Formula  Space group  Functional  Result
K3Ca2BiO6  C2/m  r2SCAN  mean electron effective mass 0.64 electron masses
C11H21NO4  No. 4  r2SCAN+rVV10  hole mass (along a) 12 m_e; hole mass (along b) 18 m_e
PuAgBa2S5  No. 36  r2SCAN+rVV10  states at Fermi level with spin-orbit coupling 0.55 per eV per atom
V2ZnO4  No. 1  r2SCAN+U  electrons per atom (filled shells, Zn 3d) 9.9; band centre from the valence band top (filled shells, Zn 3d) -6.05 eV; electrons per atom (filled shells, V 3d) 3.1; band centre from the valence band top (filled shells, V 3d) -2.58 eV; electrons per atom (filled shells, O 2p) 5.1; band centre from the valence band top (filled shells, O 2p) -4.70 eV
Zr2TaAl  P4/mmm  r2SCAN  nearest neighbours (Zr–Ta) 2.96 Å; nearest neighbours (Zr–Al) 2.97 Å
SnRh4HfMg2  No. 123  r2SCAN  mean interband ε2 from 800 to 2500 nm 26
Co2Pd9Au  P4/mmm  r2SCAN  resistivity times mean free path along worst axis 12.9 ×10⁻¹⁶ Ω m²; spin polarisation of current 28 %
Ag2TaSe4  P-42m  r2SCAN+rVV10  interband ε2 (0.5 eV) 6.2; interband ε2 (0.75 eV) 2.8; interband ε2 (1 eV) 1.5; interband ε2 (1.25 eV) 0.51; interband ε2 (1.5 eV) 2.5; interband ε2 (2 eV) 0.94